Computed values

A substitutional Bi impurity at the In site in zincblende InP [F-43m, no. 216] (neutral defects at 1e20 cm⁻³) was studied in PBEsol (partly with r2SCAN force constants) + T-matrix and Boltzmann transport (remark: the same calculation in r2SCAN missed its lab check; from a small supercell, whose images affect the defect strongly), where its average phonon-defect scattering rate at 0.5 THz due to force-constant changes only equals 0.30 ns⁻¹, its average phonon-defect scattering rate at 1 THz due to force-constant changes only equals 9.5 ns⁻¹, its average phonon-defect scattering rate at 1.5 THz due to force-constant changes only equals 87 ns⁻¹, its average phonon-defect scattering rate at 2 THz due to force-constant changes only equals 32 ns⁻¹ and its average phonon-defect scattering rate at 3 THz due to force-constant changes only equals 1.8 ns⁻¹.
an (100)-oriented 180° domain boundary in polar orthorhombic HfO2, space group Pca2_1 (with the tetragonal pattern reversed and the polar layers in register, at +2% biaxial strain across the polar axis) was studied in GGA-PBEsol (remark: not checked against measurements), where its domain wall formation energy (DWE) equals 335.2 mJ/m², its wall-migration energy barrier for a single step of the entire wall, with O moving across the cation plane equals 23.3 mJ/m² and its change in P across the wall, with O moving through the cation plane equals 140.6 μC cm⁻².
Within transition-state theory on ωB97M-V//r2SCAN+rVV10, the reaction N-H* + Ru(tmm)(CO)3 → N-Ru(CO)3(tmm·H)* (Ru(tmm)(CO)3 = tricarbonyl(trimethylenemethane)ruthenium) at a full inhibitor layer of butanal (bound by butanal → C4H8O*; 0.9 per nm²) on a-Si3N4 with an areal density of 4.3 per nm² for NH2 and 4.3 per nm² for NH (cell footprint 1.16 nm², gas pressure set to 10 Pa) (remark: not checked against measurements; from a constrained structure, not a true saddle; its edge-sharing tetrahedra may be unusually reactive; one patch of a glass that a learned potential made; the slab has a lower form; the true top may be higher; with estimated vibrations) is found to have an Arrhenius activation energy of the reaction from the adsorbed state at 250 °C of 1.12 eV, a log10 of the rate constant from the adsorbed state in s⁻¹ at 250 °C of 2.4, a log10 of the reverse rate constant in s⁻¹ at 250 °C of 5.5 and a log10 of forward reaction events per site per second at 250 °C, disregarding the reverse reaction of -4.1.
an O vacancy in a stack of monoclinic HfO2(010) between W(110) electrodes with 5.6 more O per nm² (1.8 Å from the electrode's outer plane at interface 1, at a site bonded to 2 Hf + 2 W, 9.4×10¹³ per cm²) was studied in r²SCAN (remark: one site in one model; includes a wider rearrangement of the stack; not checked against measurements), where its ΔE_f at the gate-electrode Fermi level, O2 molecules as reference equals 4.79 eV, its scavenging energy for moving this site's O to an interstitial site inside the electrode (negative = favourable) equals 4.96 eV and its interface segregation energy of O from this site, nearer interface (negative if favourable) equals 0.73 eV.